Calculated properties

substitutional Rh on the W site in freestanding 2H-WS2 monolayer
functional: rev-vdW-DF2
remark: a lower bound, as the guest's own compounds aren't counted; not checked against measurements
formation energy when neutral (W-rich, with Rh from fcc Rh): 3.76 eV
formation energy when neutral (S-rich, with Rh from fcc Rh): 1.27 eV